orthorhombic KLiZnP₂O₇ (space group Pmc2₁); r2SCAN meta-GGA; distance to the next valence band: 0.00 eV
LiScGe2O6 (space group P21/c); r2SCAN meta-GGA; distance to the next valence band: 0.00 eV
trigonal HgAsP (space group P3m1); r²SCAN+rVV10; distance to the next valence band: 0.93 eV
C4H5N3 (space group C2/c); r²SCAN+rVV10; distance to the next valence band: 0.12 eV
orthorhombic LiYHf₂N₄ (space group Cmcm); r2SCAN meta-GGA; distance to the next valence band: 0.06 eV
orthorhombic LiMgSbO₄ (space group Imma); r2SCAN meta-GGA; distance to the next valence band: 0.07 eV
NaTmP2O7 (space group C2); r2SCAN meta-GGA; distance to the next valence band: 0.17 eV
monoclinic RbScSiO₄ (space group P2₁/m); r2SCAN meta-GGA; distance to the next valence band: 0.14 eV
Fr2PoO3 (space group P-3); r²SCAN+rVV10; distance to the next valence band: 0.00 eV
tetragonal Cs₄AgAuBr₂ (space group I4/mmm); r²SCAN+rVV10; distance to the next valence band: 1.31 eV
CsRb2Np3O12 (space group R-3m); r2SCAN meta-GGA; distance to the next valence band: 0.19 eV
cubic Tl₃PaF₈ (space group Pm-3m); r2SCAN meta-GGA; distance to the next valence band: 0.00 eV
tetragonal Hg₂GeS₄ (space group I-4); r2SCAN meta-GGA; distance to the next valence band: 0.00 eV
triclinic C₁₄H₁₅N₃O₃ (space group P-1); r²SCAN+rVV10; distance to the next valence band: 0.19 eV
orthorhombic Ba₂SiSe₄ (space group Pnma); r²SCAN+rVV10; distance to the next valence band: 0.00 eV
β-sodium aluminum hexahydride (space group Fm-3m); r2SCAN meta-GGA; distance to the next valence band: 1.52 eV
monoclinic Sr₂Ca₃As₄ (space group P2₁/c); r²SCAN+rVV10; distance to the next valence band: 0.00 eV
orthorhombic K₂Ni₃S₄ (space group Fmmm); r2SCAN meta-GGA; distance to the next valence band: 0.15 eV
monoclinic C₄H₂Cl₂N₂ (space group P2₁/c); r²SCAN+rVV10; distance to the next valence band: 0.00 eV
monoclinic Rb₃Tl₂Br₅ (space group C2/m); r²SCAN+rVV10; distance to the next valence band: 0.37 eV
In2SiTe (space group I-42d); r²SCAN+rVV10; distance to the next valence band: 0.00 eV
monoclinic HgAl₂Br₈ (space group C2/m); r²SCAN+rVV10; distance to the next valence band: 0.07 eV
triclinic Nb₂Te₉ (space group P-1); r²SCAN+rVV10; distance to the next valence band: 0.01 eV
triclinic Na₂Cd₃(P₂O₇)₂ (space group P-1); r2SCAN meta-GGA; distance to the next valence band: 0.01 eV